Simulation summary

According to r2SCAN+rVV10, rhombohedral Sr2RhGa (R3m) has a reflectivity for light of wavelength 450 nm of 50 %, a reflectivity for light of wavelength 550 nm of 51 %, a reflectivity for light of wavelength 633 nm of 49 % and a reflectivity for light of wavelength 650 nm of 49 %. According to r²SCAN, kappa-phase Zr9Mo4Ni has a reflectivity for light of wavelength 450 nm of 57 %, a reflectivity for light of wavelength 550 nm of 59 %, a reflectivity for light of wavelength 633 nm of 61 % and a reflectivity for light of wavelength 650 nm of 62 %. According to r²SCAN, monoclinic Ca4Rh3C5 (C2/m) has a reflectivity for light of wavelength 450 nm of 37 %, a reflectivity for light of wavelength 550 nm of 37 %, a reflectivity for light of wavelength 633 nm of 41 % and a reflectivity for light of wavelength 650 nm of 43 %. According to r2SCAN+rVV10, tetragonal AsTe (I4/mmm) has a reflectivity for light of wavelength 450 nm of 76 %, a reflectivity for light of wavelength 550 nm of 76 %, a reflectivity for light of wavelength 633 nm of 82 % and a reflectivity for light of wavelength 650 nm of 82 %. At the r²SCAN level, tetragonal Hf2GeAs (P4/mmm) shows a reflectivity for light of wavelength 450 nm of 45 %, a reflectivity for light of wavelength 550 nm of 44 %, a reflectivity for light of wavelength 633 nm of 42 % and a reflectivity for light of wavelength 650 nm of 42 %. At the r²SCAN level, tetragonal MgNiRh4In2 (P4/mmm) shows a reflectivity for light of wavelength 450 nm of 56 %, a reflectivity for light of wavelength 550 nm of 58 %, a reflectivity for light of wavelength 633 nm of 59 % and a reflectivity for light of wavelength 650 nm of 59 %. At the r²SCAN level, orthorhombic Zr3Ni (Cmcm) shows a reflectivity for light of wavelength 450 nm of 56 %, a reflectivity for light of wavelength 550 nm of 60 %, a reflectivity for light of wavelength 633 nm of 59 % and a reflectivity for light of wavelength 650 nm of 60 %. According to r²SCAN, tetragonal Mg2Au6Ga (P42/mnm) has a reflectivity for light of wavelength 450 nm of 69 %, a reflectivity for light of wavelength 550 nm of 77 %, a reflectivity for light of wavelength 633 nm of 81 % and a reflectivity for light of wavelength 650 nm of 81 %. At the r²SCAN level, Pd3Au4Zn2 (C2/m) shows a reflectivity for light of wavelength 450 nm of 53 %, a reflectivity for light of wavelength 550 nm of 59 %, a reflectivity for light of wavelength 633 nm of 62 % and a reflectivity for light of wavelength 650 nm of 62 %. According to r²SCAN, rhombohedral MgPt2Zn2Ga2 (R-3m) has a reflectivity for light of wavelength 450 nm of 44 %, a reflectivity for light of wavelength 550 nm of 61 %, a reflectivity for light of wavelength 633 nm of 78 % and a reflectivity for light of wavelength 650 nm of 79 %. According to r²SCAN, hexagonal SrYPt2As2 (P63/mmc) has a reflectivity for light of wavelength 450 nm of 29 %, a reflectivity for light of wavelength 550 nm of 42 %, a reflectivity for light of wavelength 633 nm of 46 % and a reflectivity for light of wavelength 650 nm of 47 %. At the r²SCAN level, tetragonal Y3PdAl2 (P4/mmm) shows a reflectivity for light of wavelength 450 nm of 52 %, a reflectivity for light of wavelength 550 nm of 57 %, a reflectivity for light of wavelength 633 nm of 58 % and a reflectivity for light of wavelength 650 nm of 58 %. According to r²SCAN, monoclinic YZrCu (C2/m) has a reflectivity for light of wavelength 450 nm of 59 %, a reflectivity for light of wavelength 550 nm of 59 %, a reflectivity for light of wavelength 633 nm of 61 % and a reflectivity for light of wavelength 650 nm of 61 %. According to r²SCAN, orthorhombic YNi4Sn (Cmmm) has a reflectivity for light of wavelength 450 nm of 51 %, a reflectivity for light of wavelength 550 nm of 59 %, a reflectivity for light of wavelength 633 nm of 63 % and a reflectivity for light of wavelength 650 nm of 64 %. At the r²SCAN level, tetragonal Fe6RhIr (P4/mmm) shows a reflectivity for light of wavelength 450 nm of 53 %, a reflectivity for light of wavelength 550 nm of 57 %, a reflectivity for light of wavelength 633 nm of 57 % and a reflectivity for light of wavelength 650 nm of 57 %. At the r²SCAN level, MgZr3Ti (C2/m) shows a reflectivity for light of wavelength 450 nm of 59 %, a reflectivity for light of wavelength 550 nm of 59 %, a reflectivity for light of wavelength 633 nm of 60 % and a reflectivity for light of wavelength 650 nm of 61 %. At the r²SCAN level, orthorhombic BaRhGe2 (Cmcm) shows a reflectivity for light of wavelength 450 nm of 36 %, a reflectivity for light of wavelength 550 nm of 44 %, a reflectivity for light of wavelength 633 nm of 49 % and a reflectivity for light of wavelength 650 nm of 51 %. At the r²SCAN level, trigonal Eu2O2(CN2) (P-3m1) shows a reflectivity for light of wavelength 450 nm of 13 %, a reflectivity for light of wavelength 550 nm of 12 %, a reflectivity for light of wavelength 633 nm of 11 % and a reflectivity for light of wavelength 650 nm of 12 %. According to r²SCAN, V5W4Ru (P4/mmm) has a reflectivity for light of wavelength 450 nm of 57 %, a reflectivity for light of wavelength 550 nm of 57 %, a reflectivity for light of wavelength 633 nm of 59 % and a reflectivity for light of wavelength 650 nm of 60 %. According to r²SCAN, orthorhombic HfGaSn (Cmcm) has a reflectivity for light of wavelength 450 nm of 54 %, a reflectivity for light of wavelength 550 nm of 57 %, a reflectivity for light of wavelength 633 nm of 57 % and a reflectivity for light of wavelength 650 nm of 56 %. According to r2SCAN+rVV10, orthorhombic Cs2RbSnSb2 (Ibam) has a reflectivity for light of wavelength 450 nm of 37 %, a reflectivity for light of wavelength 550 nm of 33 %, a reflectivity for light of wavelength 633 nm of 27 % and a reflectivity for light of wavelength 650 nm of 27 %. At the r²SCAN level, Ca3MgAg4 (P4/mmm) shows a reflectivity for light of wavelength 450 nm of 72 %, a reflectivity for light of wavelength 550 nm of 78 %, a reflectivity for light of wavelength 633 nm of 80 % and a reflectivity for light of wavelength 650 nm of 81 %. According to r2SCAN+U, Ruddlesden-Popper Sr3Co2O7 has a reflectivity for light of wavelength 450 nm of 31 %, a reflectivity for light of wavelength 550 nm of 37 %, a reflectivity for light of wavelength 633 nm of 49 % and a reflectivity for light of wavelength 650 nm of 49 %. At the r²SCAN level, orthorhombic V2RhIr (Amm2) shows a reflectivity for light of wavelength 450 nm of 62 %, a reflectivity for light of wavelength 550 nm of 62 %, a reflectivity for light of wavelength 633 nm of 62 % and a reflectivity for light of wavelength 650 nm of 62 %.